formula, system, method, remark, electron barrier height for polarization directed away from the interface [eV], Φ_n (P pointing toward the interface) [eV], p-type SBH (polarization away from the interface) [eV], p-type Schottky barrier with polarisation pointing towards the interface [eV]
a shorted capacitor of polar (Pca21) Hf0.5Zr0.5O2 (111) between Rh(111) electrodes, "6 cation planes thick, ordered alloy, fcc Rh strained to fit the film, abrupt single-domain model, polarization counted from cubic fluorite, with 1/2 N added for each outermost cation at its top interface, polarized toward the top interface", r²SCAN+rVV10, the same calculation in HSE06 missed its lab check, 2.12, 2.35, 2.49, 2.25
short-circuited Ru(0001)/Pca2_1-HfO2(111)/Ru(0001) heterostructure, "6 cation planes thick, hcp Ru strained to fit the film, abrupt single-domain model, polarization counted from cubic fluorite, with 1/2 N added for each outermost cation at its top interface, polarized away from the top interface", HSE06 band edges on the r²SCAN+rVV10 line-up, this method missed its lab check, 2.91, 2.74, 3.20, 3.37
"shorted FeCAP made of (001)-oriented Pca21 ZrO2 and (111)-oriented, titanium-terminated TiN electrodes", "8 cation planes thick, rock-salt TiN strained to fit the film, abrupt single-domain model, polarization counted from cubic fluorite, with 1/2 H added for each outermost cation at its top interface, polarized away from the top interface", r²SCAN+rVV10, "the same calculation in HSE06 missed its lab check; a band edge is near the Fermi level in r2SCAN+rVV10, so carriers may spill into the film; electrons in the film probably pin an interface's barrier", 0.72, 0.26, 3.72, 4.17
a shorted capacitor of polar (Pca21) Hf0.5Zr0.5O2 (111) between Pt(111) electrodes, "6 cation planes thick, ordered alloy, fcc Pt strained to fit the film, abrupt single-domain model, polarization counted from cubic fluorite, with 1/2 O added and 1/2 H added for each outermost cation at its top interface, polarized away from the top interface", HSE06 band edges on the r²SCAN+rVV10 line-up, this method missed its lab check; an electrode reconstructed, 3.35, 2.79, 2.39, 2.95
short-circuited MoSi2(110)/wurtzite Al0.86Sc0.14N(0001)/MoSi2(110) capacitor, "8 cation planes thick, ordered alloy with zigzag chains of the rarer cation, tetragonal MoSi2 strained to fit the film, abrupt single-domain model", TASK on r²SCAN+rVV10 geometries, the same calculation in HSE06 missed its lab check; the electrode is strained by up to 7.5%; an electrode reconstructed, 2.19, 2.48, 2.45, 2.16
a shorted capacitor of polar (Pca21) HfO2 (001) between Ti-ended TiN(111) electrodes, "8 cation planes thick, rock-salt TiN strained to fit the film, abrupt single-domain model, polarization counted from cubic fluorite, with 1/2 F added for each outermost cation at its top interface, polarized toward the top interface", TASK on r²SCAN+rVV10 geometries, the same calculation in HSE06 missed its lab check, 1.44, 1.08, 4.38, 4.74
Ag(111)/wz-Ga0.67Sc0.33N(0001)/Ag(111) heterostructure under short-circuit conditions, "8 cation layers, ordered zigzag chains of the minority cation, mismatch taken up by straining the fcc Ag, abrupt interfaces, no domain walls", RPBE on r²SCAN+rVV10 geometries, the same calculation in HSE06 missed its lab check, 2.21, 1.48, 0.93, 1.66
wurtzite AlN(0001) capacitor with Ru(0001) electrodes under short-circuit boundary conditions, "8 cation planes thick, hcp Ru strained to fit the film, abrupt single-domain model, with 1/3 H added for each outermost cation at its top interface, polarized toward the top interface", r²SCAN+rVV10, the same calculation in HSE06 missed its lab check, 3.00, 3.11, 1.93, 1.82